PBEsol predicts that InGaO3 (R32) (biaxial ε∥ = -2%, (0001) plane) has an elastic strain energy of 11.17 meV atom⁻¹ and a mean biaxial stress (tension positive) of -7.837 GPa.
optB88-vdW predicts that TaNbW2S4Se4 (P-6m2) (biaxial ε∥ = +1.6%, (0001) plane) (remark: doubtful: it includes the strain energy of another functional's geometry) has an elastic strain energy of -6.564 meV atom⁻¹.
vdW-DF2 gives HfO2 (P4_2/nmc) (+1.6% axial strain in the [100] direction) an elastic strain energy of 1.559 meV atom⁻¹ and a uniaxial tensile stress (negative in compression) of 2.860 GPa.
SevenNet-l3i5 (machine-learned potential) predicts that Ta3AlC2 MAX phase (uniaxial ε_[0001] = -2.25%, ε⊥ = 0) has an elastic strain energy of 6.393 meV atom⁻¹ and a uniaxial tensile stress (negative in compression) of -6.851 GPa.
rigid-ion Morse (force field) predicts that CoNi3O4 (P2/m) (uniaxial ε_[100] = +1.5%, ε⊥ = 0) has an elastic strain energy of 2.089 meV atom⁻¹ and a uniaxial tensile stress (negative in compression) of 4.753 GPa.
PET-MAD-S 1.6 (machine-learned potential) gives CdSn3S4 (R-3m) (-1.5% axial strain in the [0001] direction) an elastic strain energy of 0.785 meV atom⁻¹ and a uniaxial tensile stress (negative in compression) of -0.741 GPa.
AM05 gives rock-salt BaS (Fm-3m) (-1% axial strain in the [110] direction) an elastic strain energy of 0.589 meV atom⁻¹ and a uniaxial tensile stress (negative in compression) of -0.581 GPa.
MACE-MPA-0 (machine-learned potential) gives HfZrTi2O8 (Pm) (+4.5% shear strain between [001] and [010]) an elastic strain energy of 5.129 meV atom⁻¹ and a τ of 1.891 GPa.
r2SCAN predicts that hcp Tc (P6_3/mmc) (+2.4% axial strain in the [1-100] direction) (remark: doubtful) has an elastic strain energy of 8.129 meV atom⁻¹.
PET-OMAD-S (machine-learned potential) predicts that Pt2Pd2GeSi3 (Pm) (+2% biaxial strain in the (001) plane, other dimensions held) has an elastic strain energy of 12.64 meV atom⁻¹ and a mean biaxial stress (tension positive) of 6.470 GPa.
PBE predicts that SrPbTi2O6 (I-42m) (biaxial ε∥ = +2.25%, (110) plane) has an elastic strain energy of 11.10 meV atom⁻¹ and a mean biaxial stress (tension positive) of 6.559 GPa.
PBE+D3 gives ZnSiN2 (P3m1) (+2.4% biaxial strain in the (0001) plane) an elastic strain energy of 13.96 meV atom⁻¹ and a mean biaxial stress (tension positive) of 8.548 GPa.
rev-vdW-DF2 gives h-BN (P63/mmc) (-2% uniaxial strain along [1-100]) an elastic strain energy of 9.736 meV atom⁻¹ and a uniaxial tensile stress (negative in compression) of -17.31 GPa.
EAM (force field) gives Ta2WCo9 (R3m) (-0.75% axial strain in the [0001] direction) an elastic strain energy of 0.547 meV atom⁻¹ and a uniaxial tensile stress (negative in compression) of -1.928 GPa.
revPBE gives ScAlN2 (P4/mmm) (-2.4% biaxial strain in the (100) plane) an elastic strain energy of 19.37 meV atom⁻¹ and a mean biaxial stress (tension positive) of -13.09 GPa.
PET-MAD-S 1.6 (machine-learned potential) predicts that Pd3As (I-4) (+1% biaxial strain in the (001) plane) has an elastic strain energy of 0.977 meV atom⁻¹ and a mean biaxial stress (tension positive) of 1.011 GPa.
LDA gives Ba2YGaTe5 (Cmc2_1) (-3.6% axial strain in the [001] direction) an elastic strain energy of 3.871 meV atom⁻¹ and a uniaxial tensile stress (negative in compression) of -1.085 GPa.
PET-OMat-S (machine-learned potential) gives In4TeSe2S (Fmm2) (-1.5% biaxial strain in the (001) plane) an elastic strain energy of 2.150 meV atom⁻¹ and a mean biaxial stress (tension positive) of -0.787 GPa.
PW91 gives Si2CN4 (Aea2) (+2.4% biaxial strain in the (001) plane) an elastic strain energy of 16.71 meV atom⁻¹ and a mean biaxial stress (tension positive) of 8.395 GPa.
PBE gives PtNi7Si8 (Cm) (+1.5% axial strain in the [010] direction) (remark: doubtful) an elastic strain energy of 1.116 meV atom⁻¹.
SevenNet-0 (machine-learned potential) predicts that cubic CdTe (biaxial ε∥ = -1%, (001) plane) has an elastic strain energy of 0.690 meV atom⁻¹ and a mean biaxial stress (tension positive) of -0.306 GPa.
PET-OMat-S (machine-learned potential) predicts that TaZn2 (Fd-3m) (-0.5% uniaxial strain along [111]) has an elastic strain energy of 0.239 meV atom⁻¹ and a uniaxial tensile stress (negative in compression) of -1.053 GPa.
MACE-MPA-0 (machine-learned potential) predicts that Na5CoSO2 (P4/mmm) (-1.5% biaxial strain in the (001) plane, other dimensions held) has an elastic strain energy of 2.277 meV atom⁻¹ and a mean biaxial stress (tension positive) of -1.285 GPa.
PET-OMAD-S (machine-learned potential) predicts that ordered In0.75Al0.25N (Pm) (-2% axial strain in the [100] direction) has an elastic strain energy of 3.736 meV atom⁻¹ and a uniaxial tensile stress (negative in compression) of -4.131 GPa.